{"formula": "BaCaSi", "sg": "Pnma", "case": "(001) facet, Ba-terminated, with Si beneath, from the bulk band edges", "xc": "r²SCAN", "electron affinity [eV]": 1.71}
{"formula": "LiBaSb", "sg": "P6₃/mmc", "case": "(0001) facet, terminated by half a plane of Ba, with LiSb beneath, from the bulk band edges", "xc": "r2SCAN+rVV10", "remark": "The ionisation energy lies outside the usual range, so it may be wrong", "electron affinity [eV]": 0.63}
{"formula": "ordered Mg₀.₈Zn₀.₂Se", "sg": "R3m", "case": "(11-20) facet, Mg₄ZnSe₅-terminated, with Mg₄ZnSe₅ beneath, from the bulk band edges", "xc": "r2SCAN+rVV10", "electron affinity [eV]": 3.74}
{"formula": "Cu4Ga3AlSe8", "sg": "P1", "case": "(001) surface, ending in Cu over Se, Cu, Se and Al, from the bulk band edges", "xc": "HSE", "electron affinity [eV]": 4.10}
{"formula": "AuScO₂", "sg": "R-3m", "case": "(01-15) facet, terminated by half a plane of Au, with O beneath, from the bulk band edges", "xc": "r²SCAN", "electron affinity [eV]": 2.59}
{"formula": "BeGeAsP", "sg": "Cc", "case": "(110) surface, ending in half a plane of As over Be, from the bulk band edges", "xc": "r²SCAN", "electron affinity [eV]": 3.92}
{"formula": "ordered Sr₀.₅Ca₀.₅TiO₃", "sg": "Pmc2₁", "case": "(010) facet, terminated by 2 O, with O beneath, from the bulk band edges", "xc": "HSE", "electron affinity [eV]": 3.18}
{"formula": "lithium hexafluorobismuthate (LiBiF₆)", "sg": "R-3", "case": "(01-12) facet, terminated by half a plane of F, with 2 F and LiBi beneath, from the bulk band edges", "xc": "HSE", "electron affinity [eV]": 7.14}
{"formula": "Mg2SeS", "sg": "P3m1", "case": "(10-10) surface, ending in MgS over MgSe, from the bulk band edges", "xc": "r²SCAN", "electron affinity [eV]": 2.74}
{"formula": "Mg6SiO8", "sg": "Fm-3m", "case": "(100) surface, ending in O over Mg4O2, from the bulk band edges", "xc": "r²SCAN", "electron affinity [eV]": -0.04}
{"formula": "IrSbS", "sg": "Pca2₁", "case": "(010) facet, S-terminated, with Ir beneath, from the bulk band edges", "xc": "HSE", "electron affinity [eV]": 4.32}
{"formula": "BiInS₃", "sg": "Pnma", "case": "(001) facet, S-terminated, with Bi beneath, from the bulk band edges", "xc": "r2SCAN+rVV10", "electron affinity [eV]": 4.47}
{"formula": "YAlSe3", "sg": "Pm", "case": "(20-1) surface, ending in Se (out of AlSe2) over Se and Y, from the bulk band edges", "xc": "HSE", "electron affinity [eV]": 3.20}
{"formula": "Sr₂PtIrO₆", "sg": "C2/m", "case": "(110) facet, terminated by half a plane of Pt, with O beneath, from the bulk band edges", "xc": "HSE", "electron affinity [eV]": 3.25}
{"formula": "CsCeF₅", "sg": "P2₁/c", "case": "(10-1) facet, terminated by F (out of 3 F), with F, half a plane of F, 2 F, F, CsCeF₃, Cs₂Ce₂F₂, CsCeF₃, F, 2 F and 3 F beneath, from the bulk band edges", "xc": "r²SCAN", "electron affinity [eV]": 6.08}
{"formula": "ZnS2", "sg": "Pa-3", "case": "(110) surface, ending in S over Zn2S2, from the bulk band edges", "xc": "HSE", "electron affinity [eV]": 3.38}
{"formula": "SrGaMoO₅", "sg": "C2/c", "case": "(110) facet, O-terminated, with Sr beneath, from the bulk band edges", "xc": "HSE", "electron affinity [eV]": 2.87}
{"formula": "monoclinic lithium manganese sulfate", "case": "(100) facet, terminated by O (out of SO), with S (out of SO) and O beneath, from the bulk band edges", "xc": "r2SCAN+U", "electron affinity [eV]": 3.66}